YZrSnC (space group P63mc, No. 186) was studied in HSE06 hybrid DFT, where its enthalpy of formation equals -0.80 eV/atom. Within DFT (PBEsol), CdZn7S7Se (space group P3m1, No. 156) is found to have an enthalpy of formation of -0.77 eV/atom. Within DFT (PBEsol), Ti3SiC (space group Pm-3m) is found to have an enthalpy of formation of -0.67 eV/atom. Within DFT (PBEsol), KAg2BiCl6 (space group R-3, No. 148) is found to have an enthalpy of formation of -1.01 eV/atom. Within r2SCAN meta-GGA, BiSbSiO5 (space group Cm, No. 8) is found to have an enthalpy of formation of -1.96 eV/atom. Within DFT (PBEsol), CaInGeH (space group P3m1) is found to have an enthalpy of formation of -0.35 eV/atom. YLuNi2Sb2 (space group P-4m2, No. 115) (m/n superlattice, m = 1, n = 1) was studied in DFT-LDA, where its enthalpy of formation equals -0.97 eV/atom. Ti4AlGe (space group I422, No. 97) was studied in r2SCAN meta-GGA, where its enthalpy of formation equals -0.44 eV/atom. AgCdVSO3 (space group P1) was studied in DFT-LDA (remark: doubtful: it includes the strain energy of another functional's geometry), where its enthalpy of formation equals -1.45 eV/atom. BSe (space group P63/mmc, No. 194) was studied in rev-vdW-DF2, where its enthalpy of formation equals 1.00 eV/atom. NbWS2Te2 (space group P-6m2, No. 187) was studied in DFT (PBEsol) (remark: doubtful: it includes the strain energy of another functional's geometry), where its enthalpy of formation equals -0.63 eV/atom. YNiAl5 (space group P4/mmm, No. 123) was studied in MACE-MPA-0 (machine-learned potential), where its enthalpy of formation equals -0.46 eV/atom.